DFT results

Ga3Al5N7P (P3m1), neutral P-on-Ga antisite (site 3 of 3), 48-atom cell, from the pure elements
functional: r²SCAN+D3(BJ)
defect formation energy: 3.6 eV